Simulation summary

r²SCAN+rVV10 gives a single Al adatom on bare rutile TiO2(110) (remark: may depend on the cell and k-mesh; depends on the slab's thickness) a distance to the closest O atom at the transition state for the easiest surface hop of 1.74 Å, a Δz from the clean surface's topmost atom, at the saddle point of the hop with the lowest activation energy of 1.80 Å, a Bader charge at the transition state for the most favourable hop of 0.93 e and a size of the adatom's Hirshfeld spin moment at the activated state of the easiest hop of 0.00 Bohr magnetons.